With PBEsol on r²SCAN geometries, we obtain for dissolved Sb in Ti2N [P42/mnm] (rich limits set by the pure elements or spontaneous vacancies, ignoring other compounds) (remark: the same calculation in r2SCAN missed its lab check; may not be converged with the cell's size; this route is in doubt) an equilibrium activation energy of diffusion by Ti vacancies, from its most stable site (Ti-rich) of 4.48 eV and an equilibrium activation energy of diffusion by Ti vacancies, from its most stable site (N-rich) of 2.27 eV.
With PBEsol on r²SCAN geometries, we obtain for dissolved V in TiB2 [P6/mmm] (rich limits set by the pure elements or spontaneous vacancies, ignoring other compounds) (remark: the same calculation in r2SCAN missed its lab check; may not be converged with the cell's size; this route is in doubt) an equilibrium activation energy of diffusion by Ti vacancies, from its most stable site (Ti-rich) of 11.72 eV and an equilibrium activation energy of diffusion by Ti vacancies, from its most stable site (B-rich) of 8.33 eV.
With PBEsol on r²SCAN geometries, we obtain for dissolved Re in TiSi [Pnma] (rich limits set by the pure elements or spontaneous vacancies, ignoring other compounds) (remark: the same calculation in r2SCAN missed its lab check) an equilibrium activation energy of diffusion by Ti vacancies, from its most stable site (Ti-rich) of 7.47 eV and an equilibrium activation energy of diffusion by Ti vacancies, from its most stable site (Si-rich) of 4.93 eV.
Calculations on Hf impurity in TiSi2 [Cmcm] (Δμi ≤ 0 and vacancy E_f ≥ 0 as the only bounds on the rich limits, no limits from other compounds) with r²SCAN (remark: this method missed its lab check) yield an equilibrium activation energy of diffusion by Ti vacancies, from its most stable site (Ti-rich) of 8.30 eV and an equilibrium activation energy of diffusion by Ti vacancies, from its most stable site (Si-rich) of 6.88 eV.
With PBEsol on r²SCAN geometries, we obtain for dissolved Be in Ti5Si3 [P63/mcm] (rich limits set by the pure elements or spontaneous vacancies, ignoring other compounds) (remark: the same calculation in r2SCAN missed its lab check; this route is in doubt) an equilibrium activation energy of diffusion by Ti vacancies, from its most stable site (Ti-rich) of 7.23 eV and an equilibrium activation energy of diffusion by Ti vacancies, from its most stable site (Si-rich) of 4.05 eV.